Simulation summary

Crystal & Symmetry & Case & Functional & Remark & Result \\
\hline
elementary step SiH$_3$CH$_3$* → SiH$_2$CH$_3$* + H* on RuSi(110) (CsCl structure, Ru/Si termination) precovered with 14.4 Si nm⁻² & - & A = 0.97 nm² & optB88-vdW//rev-vdW-DF2 & the same calculation in rev-vdW-DF2 missed its lab check on clean surfaces' barriers; the surface itself rearranges & activation barrier for the back reaction starting from separately adsorbed products 1.34 eV \\
amorphous In-Ga-Zn oxide (In:Ga:Zn = 1:1:4) & - & O atom (bonded to 4 Zn; 3.73 Å from the defect) at an O vacancy (charge 0; the missing O was bonded to 1 Ga and 2 Zn; nearest metals Ga at 1.5 Å, Zn at 1.7 Å, Zn at 2.2 Å, Zn at 3.1 Å and Zn at 3.2 Å) & HSE06 on r2SCAN geometries & such values missed their lab check; a learned potential made the glass & electric quadrupole coupling constant C_Q of the O-17 nucleus -2.35 MHz \\
HfO2 & Pca21 & Al on Hf's site next to N on O's site, charge +3, spin 1/2, on the O site with 3 Hf at a mean 2.10 Å, about C1 symmetry, nucleus: N with 2 O at 1.32 to 1.35 Å and 1 Al at 1.95 Å, part of the defect and with the most spin & DFT-HSE06 & the electron may be partly the host's own & ¹⁴N A-tensor eigenvalue of smallest magnitude 7.97 MHz; intermediate-magnitude principal value of the ¹⁴N hyperfine tensor 9.29 MHz; largest-magnitude principal component of the nitrogen-14 hyperfine interaction 115 MHz; core spin-polarisation contribution to the ¹⁴N Fermi contact term -34.6 MHz \\
substitutional titanium on the silicon site in the vicinity of the polar-face 4H-SiC/SiO$_2$ interface & - & SiC side of interface 2 between C-face 4H-SiC(000$\bar{1}$) and SiO$_2$, depth 1.3 Å, site with bonds to 4 C & DFT-HSE06 & one site in one model; one charge is only metastable; includes a wider rearrangement of the stack & Fermi level above the 4H-SiC VBM at which charge states +2 and +1 have equal formation energy -1.08 eV; +2/+1 ionization level below the CBM of 4H-SiC 4.21 eV; +2/+1 trap level above the valence band edge of amorphous SiO$_2$ 1.29 eV; E$_{CBM}$(a-SiO$_2$) − ε(+2/+1) 6.18 eV \\
amorphous Si-O-C network in which 9% of the atoms are C and none are H (model stoichiometry Si$_{42}$C$_{10}$O$_{64}$) & - & reaction Si-O + HBr → Si-Br + H-O of one molecule with one Si-O bond, one representative site, d(Si–O) = 1.66 Å, ∠Si–O–Si = 129°, attacked Si bound to 3 O + 1 C, leaving O to 2 Si & PBE0-D3(BJ) on r2SCAN+rVV10 geometries & the same calculation in r2SCAN+rVV10 missed its lab check on reaction energies; the glass is a bond-switching model; the attacked bond doesn't fully break & energy of the product minus that of the free molecule plus the empty glass 1.45 eV \\
clean anatase TiO$_2$(101) surface & - & Cl atom (bonded to Al, and to Ti of the surface; one of 2 alike) of intact adsorbed AlCl3, coverage 0.86 × 10¹⁴ cm⁻² & HSE06 ΔSCF on r2SCAN+rVV10 geometries & its lab check passed, but had no case like this & Cl 2p3/2 core-level binding energy (CLBE, from the surface's pre-adsorption vacuum level, aligned to one measured peak) 204.53 eV \\
a-InGaO (In:Ga = 3:1) & - & Ga atom (with a share of the trapped electrons; neighbours O at 1.86, 1.91 and 2.00 Å; nearest metal In at 2.85 Å; 3.43 Å from the defect) at an O vacancy holding one H (charge -1; as H on metal; the missing O was bonded to 2 In and 2 Ga; nearest metals Ga at 1.8 Å, In at 2.3 Å, In at 2.6 Å, Ga at 3.4 Å and Ga at 3.5 Å) & HSE06 ΔSCF on r2SCAN geometries & not checked against measurements; a learned potential made the glass; the structure isn't a minimum in HSE06; it may ionize in a larger cell; metals trap two of the electrons, and in HSE06 such forms are almost never as stable as charge +1; includes a lasting rearrangement of the glass; without the cell's charged background, about 0.2 eV higher per unit of positive charge & ΔE$_B$(Ga 2p) with respect to the pristine-film Ga average -0.91 eV \\
the transition state of the gas-phase ligand exchange WH(O)2Cl + AlH3 → WH2(O)2 + AlH2Cl & - & singlet path, step 2 of 2 & ωB97X-D3(BJ) & - & magnitude of the imaginary wavenumber 31 cm^-1; O–Al distance for the extra bond between the two reactants 1.72 angstrom; bond order (Mayer) of the additional O···Al bonding interaction between the reactants 0.97; Hirshfeld fragment charge (first reactant) -0.28 e \\